First-principles data

Q: What does RPBE give for aluminum tantalum carbide (Al<sub>4</sub>TaC<sub>4</sub>) (P-3m1) (remark: doubtful: it includes the strain energy of another functional's geometry)?
A: The enthalpy of formation is -0.24 eV per atom.